Simulation summary

With HSE06 + transition-state theory with r2SCAN prefactors, we obtain for V_O in a-In-Zn-O (In:Zn = 2:1) (sample mean) (remark: a learned potential made the glass; not checked against measurements) an activation energy of the defect's diffusivity (charge +2, 100 to 400 °C) of 1.13 eV.
With HSE06 + transition-state theory with r2SCAN prefactors, we obtain for a-InGaZnO4 containing one V_O (cooling rate = 3 K/ps) (168-atom cell, configuration 8) (remark: a learned potential made the glass; not checked against measurements; corrected for the glass's own relaxation) an activation energy of the defect's diffusivity (charge +2, 100 to 400 °C) of 1.62 eV and a log10 of the diffusivity's Arrhenius prefactor in cm²/s (charge +2, 100 to 400 °C) of -1.7.
With HSE06 + transition-state theory with r2SCAN prefactors, we obtain for H at an interstitial site in amorphous In-Ga oxide (In:Ga = 1:2 at. ratio) (180-atom cell, configuration 7) (remark: a learned potential made the glass; the activation energy is too high, to judge by measurements) an activation energy of the defect's diffusivity (charge +1, 100 to 400 °C) of 1.26 eV and a log10 of the diffusivity's Arrhenius prefactor in cm²/s (charge +1, 100 to 400 °C) of -1.9.
With HSE06 + transition-state theory with r2SCAN prefactors, we obtain for H_i in a-In-Ga-Zn-O (In:Ga:Zn = 2:3:1) (174-atom cell, configuration 5) (remark: a learned potential made the glass; the activation energy is too high, to judge by measurements) an activation energy of the defect's diffusivity (charge +1, 100 to 400 °C) of 1.57 eV and a log10 of the diffusivity's Arrhenius prefactor in cm²/s (charge +1, 100 to 400 °C) of -1.1.
Calculations on an O vacancy in amorphous In-Ga oxide (In:Ga = 1:1) (180-atom sample no. 4) with r2SCAN + transition-state theory (remark: a learned potential made the glass; not checked against measurements; corrected for the glass's own relaxation) yield an activation energy of the defect's diffusivity (charge +2, 100 to 400 °C) of 1.52 eV and a log10 of the diffusivity's Arrhenius prefactor in cm²/s (charge +2, 100 to 400 °C) of -1.3.
With HSE06 + transition-state theory with r2SCAN prefactors, we obtain for H at an interstitial site in amorphous In-Zn oxide (In:Zn = 1:2 at. ratio) (156-atom cell, configuration 4) (remark: a learned potential made the glass; the activation energy is too high, to judge by measurements) an activation energy of the defect's diffusivity (charge +1, 100 to 400 °C) of 1.12 eV and a log10 of the diffusivity's Arrhenius prefactor in cm²/s (charge +1, 100 to 400 °C) of -1.5.
With HSE06 (relaxed in HSE06) + transition-state theory with r2SCAN prefactors, we obtain for vacant O site in amorphous In–Ga–Zn oxide (In:Ga:Zn = 2:1:2) (161-atom cell, configuration 2) (remark: a learned potential made the glass; not checked against measurements) an activation energy of the defect's diffusivity (charge +2, 100 to 400 °C) of 1.36 eV and a log10 of the diffusivity's Arrhenius prefactor in cm²/s (charge +2, 100 to 400 °C) of -1.2.
Calculations on interstitial H in amorphous In-Ga-Zn oxide (In:Ga:Zn = 1:4:1) (174-atom sample no. 1) with HSE06 + transition-state theory with r2SCAN prefactors (remark: a learned potential made the glass; the activation energy is too high, to judge by measurements) yield an activation energy of the defect's diffusivity (charge +1, 100 to 400 °C) of 1.16 eV and a log10 of the diffusivity's Arrhenius prefactor in cm²/s (charge +1, 100 to 400 °C) of -1.8.